| crystal | theory | remark | migration barrier Em, [12̄0] direction [eV] | migration barrier along the easiest direction, referenced to bulk [eV] | migration barrier in the easiest direction minus the bulk's, plus the segregation energy [eV] |
|---|---|---|---|---|---|
| diffusion of the pair of substitutional Ru and a vacancy on Al sites along the Σ5 (210)[001] symmetric tilt grain boundary in L12 Al3Sc | PBEsol | not checked against measurements; may depend on the cell's width | 2.57 | -0.33 | -2.41 |